First-principles data

## ZrF4 in amorphous form, reaction ZrCl3* + F* → Zr vacancy + ZrFCl3(g) at a top Zr atom (originally bonded to 6 F), 1.39 nm² cell
HSE06-D3(BJ)//r2SCAN+rVV10 results
remark: not checked against measurements; a state may be metastable; one site of one small amorphous model
desorption energy of the etch product: 1.88 eV

## Ir(CH3NC(CH3)NCH2)(CO)2 adsorbed on the Al/Ir-terminated IrAl(110) surface
RPBE//rev-vdW-DF2 results
remark: the same calculation in rev-vdW-DF2 missed its lab check
formation energy (against Ir(s), CH4(g), NH3(g), H2O(g) and H2(g)): 9.13 eV

## SiH2(NEt2)2 adsorbed on bare W(110), coverage 0.67 per nm², intact
r2SCAN+rVV10 results
remark: this method missed its lab check; at best metastable, as a reacted form is lower in r2SCAN+rVV10
adsorption energy (negative if bound): -4.03 eV

## non-crystalline In–Ga–Zn oxide with [In]:[Ga]:[Zn] = 5:1:6, O atom (neighbours Ga at 1.84 Å (which has 4 O), Zn at 1.95 Å (3 O), In at 2.10 Å (5 O); 2.49 Å from the defect) at an O vacancy holding two H (charge +1; as two H on metals; the missing O was bonded to 4 Zn; nearest metals Zn at 1.8 Å, Zn at 1.9 Å, Zn at 1.9 Å, Zn at 2.1 Å and Ga at 3.5 Å)
r2SCAN meta-GGA results
remark: a learned potential made the glass; the structure isn't a minimum in HSE06; this form is never the stable one in HSE06
isotropic ¹⁷O hyperfine coupling: -13.7 MHz
principal ¹⁷O hyperfine value (smallest in size): -7.5 MHz
principal ¹⁷O hyperfine value (middle in size): -7.6 MHz
principal ¹⁷O hyperfine value (largest in size): -26.0 MHz

## polar orthorhombic (Pca21) HfO2 with Al on 12.5% of the cation sites, Ti on 6.25% of the cation sites and compensating vacancies on 3.12% of the O sites, stress-free, one quasi-random Hf26Al4Ti2O62 cell
r2SCAN+rVV10 results
remark: the polar phase is strongly distorted
mean Bader charge of Al: 2.59 e
mean Bader charge of Hf: 2.72 e
mean Bader charge of Ti: 2.34 e
mean Bader charge of O: -1.39 e

## gas-phase dissociation Mo(EtCp)(CO)⁻ → Mo(EtCp)⁻ + CO
ωB97M-V//ωB97X-D3(BJ) results
remark: not checked against measurements; a ground state's spin is unsure
dissociation energy at 0 K: 1.86 eV

## unsupported 5-cation-layer HfO2 (010) slab cleaved from the monoclinic P21/c phase, bare
r2SCAN+rVV10 results
remark: not checked against measurements; it may have no barrier to the lower form; only metastable
surface stress along the cell's 5.09 Å edge (positive if tensile): 1.34 N/m
surface stress perpendicular to the cell's 5.09 Å edge (positive if tensile): 4.62 N/m
magnitude of the shear surface stress along the cell's 5.09 Å edge: 1.31 N/m

## a-InGaZnO4 (low density, 5.24 g/cc), O atom (bonded to 1 In, 1 Ga and 2 Zn; 3.69 Å from the defect) at interstitial H (charge -1; as a hydroxyl; nearest metals In at 2.6 Å, In at 2.6 Å, Ga at 2.7 Å, Ga at 2.8 Å and In at 2.8 Å)
HSE06 on r2SCAN geometries results
remark: such values missed their lab check; a learned potential made the glass; metals trap two of the electrons, and in HSE06 such forms are almost never as stable as charge +1
quadrupole coupling C_Q of ¹⁷O: -1.92 MHz

## single Ru atom adsorbed on Os(0001)
transition-state theory on PBEsol with r2SCAN+rVV10's prefactor results
remark: the same calculation in r2SCAN+rVV10 missed its lab check on barriers; functionals disagree on its spin
rate per path of hopping in the easiest direction (25 °C): 23 s⁻¹
rate per path of hopping in the easiest direction (100 °C): 4000 s⁻¹
rate per path of hopping in the easiest direction (250 °C): 1.4e+06 s⁻¹
rate per path of hopping in the easiest direction (400 °C): 3.6e+07 s⁻¹

## β-trisilicon tetranitride, defect pair of interstitial H and interstitial H, charge -1, spin 1/2, about Cs symmetry, nucleus: Si with 4 N at 1.71 to 1.74 Å, 5.58 Å from the atom with the most spin
r2SCAN on HSE06 geometries results
remark: this charge is never the stable one
net spin on the atom (in its Voronoi cell): 0.004 electrons

## C2H5 adsorbed on the Co/Si-terminated CoSi(100) surface
rev-vdW-DF2 results
shortest bond from adsorbate C to surface Si: 1.95 Å
shortest bond from adsorbate H to surface Co: 1.81 Å
longest C-H bond length within the adsorbate: 1.16 Å
C-C bond length within the adsorbate: 1.53 Å

## one H atom on free-standing monolayer h-BN with a divacancy
HSE06-D3(BJ) on r2SCAN+rVV10 geometries results
remark: barely checked against measurements
binding energy (at its deepest site, against the free atom, positive if bound): 5.10 eV
energy relative to ½ H2 (at its deepest site): -2.84 eV
energy relative to an adatom on the pristine sheet (at its deepest site): -5.07 eV

## gaseous TeOCl⁻, singlet, anion of: chlorooxotellurium
ωB97X-D3(BJ) results
remark: a ground state's spin is unsure
harmonic wavenumber (mode 1 of 3 in ascending order): 168 cm-1
harmonic wavenumber (mode 2 of 3 in ascending order): 285 cm-1
harmonic wavenumber (mode 3 of 3 in ascending order): 796 cm-1

## hydroxylated (101) surface of α-cristobalite SiO2, 4.9 OH nm⁻², all single silanols, reaction O-TaCl4* + H2O → O-TaCl3(OH)* + HCl (co-reactant's ligand exchange; following O-H* + TaCl5 → O-TaCl4* + HCl; the grafted Ta is bonded to one O and one OH of the surface), 1.63 nm² cell
ωB97M-V//r2SCAN+rVV10 results
remark: r2SCAN+rVV10 missed its lab check on barriers; a lower path may exist
activation barrier (from the adsorbed state): 1.08 eV
transition-state energy (relative to the separated reactants): -0.09 eV
reverse barrier (from the adsorbed products): 0.21 eV
overall barrier (largest rise from any state to a later one, desorption included): 1.26 eV

## gas-phase reaction Mg(acac)2(C2H4) → Mg(acac)2 + C2H4, acac: acetylacetonato
r2SCAN-D4//PBE0-D3(BJ) results
remark: not checked against measurements; a ligand is only loosely held
bond dissociation enthalpy at 298 K: 13.0 kJ/mol

## Ce-doped monoclinic HfO2 (P21/c) with 6.25% of cation sites substituted, clamped to the polar phase's (111) plane at +1% biaxial strain, in its own lowest orientation, one quasi-random Hf30Ce2O64 cell
r2SCAN meta-GGA results
remark: not checked against measurements; the monoclinic phase is strongly distorted
energy relative to the polar Pca21 film: 28.3 meV per formula unit

## ZrO2:(Y,Nb) in the polar Pca2₁ phase, on 12.5% and 12.5% of cation sites respectively, stress-free, one quasi-random Zr24Y4Nb4O64 cell, uniform polarization reversal with oxygen crossing the cation planes, through Pbcm
DFT-LDA results
remark: not checked against measurements
switching barrier: 118.7 meV per formula unit
energy of the reversed state relative to the start, with the dopants left in place: 0.4 meV per formula unit
spontaneous polarization (half the charge switched along c): 66.2 μC/cm²

## the gas-phase dissociative ionization e⁻ + CrS2 → CrS + S⁺ + 2 e⁻
r2SCAN-D4//ωB97X-D3(BJ) results
remark: not checked against measurements
thermochemical threshold energy at 0 K: 14.13 eV

## hcp-Ru STGB (11-21)[1-100] with Cl solute, one solute atom per 0.84 nm²
r2SCAN meta-GGA results
remark: not checked against measurements; the host has moments that may be an artifact
free-surface segregation energy from a substitutional site in bulk Ru (negative if bound) (solute left where the cleavage finds it): -6.18 eV

## aluminium [Fm-3m], isolated [110] nanowire with a diameter of 2.66 nm, made, 99 atoms per repeat, 300 K, current along the wire
RPBE on rescaled r2SCAN geometries results
remark: not checked against measurements; the k-mesh may miscount a channel
ballistic conductance (Fermi level shifted by -0.2 eV): 77.8 G₀
ballistic conductance (Fermi level shifted by -0.1 eV): 70.4 G₀
ballistic conductance (Fermi level shifted by +0.1 eV): 73.2 G₀
ballistic conductance (Fermi level shifted by +0.2 eV): 72.4 G₀

## ferroelectric Pca21-phase HfO2 with uncompensated V_O (1.56% of O sites), clamped to the polar phase's (001) plane at -2% biaxial strain, in its own lowest orientation, Hf32O63 cell
HSE06 on r2SCAN+rVV10 geometries results
remark: not checked against measurements
energy relative to the polar Pca21 film: -33.4 meV per formula unit

## gaseous dmap, name: 1-dimethylamino-2-propoxyl radical
binary-encounter-Bethe (BEB) theory on Hartree-Fock orbitals with an ωB97M-V threshold results
remark: not checked against measurements
total electron-impact ionization cross section at 70 eV: 16.0 Å²
total electron-impact ionization cross section at 100 eV: 15.9 Å²
total electron-impact ionization cross section at 200 eV: 12.9 Å²
total electron-impact ionization cross section at 500 eV: 7.70 Å²
total electron-impact ionization cross section at 1000 eV: 4.70 Å²

## gas-phase reaction Ti(NHtBu)4 → Ti(NHtBu)3 + NHtBu
a collision-limit estimate on ωB97M-V//PBE0-D3(BJ) results
remark: not checked against measurements
log10 of an upper bound on the high-pressure rate constant in s⁻¹ (200 °C): -15.7
log10 of an upper bound on the high-pressure rate constant in s⁻¹ (300 °C): -9.3
log10 of an upper bound on the high-pressure rate constant in s⁻¹ (400 °C): -4.8

## P at the Σ5(001) twist GB in fcc Cu, 1.56 solute atoms per nm²
RPBE results
remark: the same calculation in r2SCAN missed its lab check
segregation energy from its most stable site in bulk Cu (negative if bound) (most stable site): -0.44 eV